DFT (r2SCAN) run on Al-Ru compound Al2Ru (#123) finished: average volume per atom = 13.8 Å^3/atom
DFT-PBEsol run on KLiCu2Br4 (potassium lithium copper bromide) (#23), -1% [010] uniaxial strain finished: lowest optical phonon frequency at Γ (imaginary shown as negative) = 29.77 cm^-1